DFT results

When an oxygen adlayer on Al(111) with the second metal layer replaced by W is calculated with the mean of r²SCAN and BEEF-vdW, the adsorption energy ΔE_O at θ = 1/4 ML is -4.20 eV, the adsorption energy of oxygen on increasing the coverage from 1/4 to 1/2 ML is -4.48 eV, the oxygen adsorption energy for the coverage step from 1/2 to 1 ML is -5.24 eV and the swap energy of the two topmost layers of the oxygen-covered surface is 1.0 eV per atom.

We ran the mean of r²SCAN and BEEF-vdW on an O adlayer on a monolayer Cu film on Rh(111) under an imposed strain of -1% and found that its adsorption energy ΔE_O at θ = 1/4 ML is -1.92 eV and its swap energy of the two topmost layers of the oxygen-covered surface is -0.002 eV per atom.

We ran the mean of r²SCAN and BEEF-vdW on atomic oxygen on a +0.5% strained Tc(0001) surface and found that its adsorption energy ΔE_O at θ = 1/4 ML is -3.64 eV, its change in surface work function upon adsorption of 1/4 ML is 0.32 eV and its swap energy of the two topmost layers of the oxygen-covered surface is 0.00 eV per atom.

We ran PET-MAD (a learned potential) on atomic oxygen on a -2% strained Rh(111) surface and found that its adsorption energy ΔE_O at θ = 1/4 ML is -2.78 eV, its adsorption energy of oxygen on increasing the coverage from 1/4 to 1/2 ML is -2.28 eV, its oxygen adsorption energy for the coverage step from 1/2 to 1 ML is -0.98 eV and its ν(O–surface) at 1/4 ML coverage is 532 1/cm.